DFT results

We ran r2SCAN molecular dynamics on the recoil ejection of Hf from the surface of fluorinated monoclinic HfO<sub>2</sub>(001) with 7.6 bridging F per nm² (kick along the outward normal to the Hf atom, which has 4 Hf-O and 2 Hf-F bonds to the surface and lies 1.13 Å below the highest atom, 1.06 nm² cell at 0 K, one trajectory after a recoil of 17.35 eV, the departing fragment being the kicked atoms with any ligands that hung on them, less any that have broken away) (remark: may be off, as the trajectory didn't conserve energy well) and found that its rise of the departing fragment (at 13.72 fs) is 0.58 Å, its rise of the departing fragment (at 25.44 fs) is 1.02 Å, its rise of the departing fragment (at 41.09 fs) is 1.55 Å, its rise of the departing fragment (at 58.63 fs) is 2.08 Å, its rise of the departing fragment (at 76.63 fs) is 2.53 Å and its rise of the departing fragment (at 103.55 fs) is 3.03 Å.